Simulation summary

CoGaSn2Te in P4/mmm by r²SCAN → bulk modulus 75 GPa
YAlGeO5 in C2/c by r²SCAN → field gradient Vzz (Y) 16.9 ×10²¹ V/m², field gradient's asymmetry (Y) 0.45, field gradient Vzz (Al) -4.21 ×10²¹ V/m², field gradient's asymmetry (Al) 0.15, quadrupole coupling size (Al) 14.9 MHz, highest NQR line (Al) 4.46 MHz
CsRbReO4 in I-4 by r2SCAN+rVV10 → mean spins with what they induce (Re) 1 μB
Y2MoSiO8 in I-4 by r²SCAN → electron mass (in the ab plane) 2.3 m_e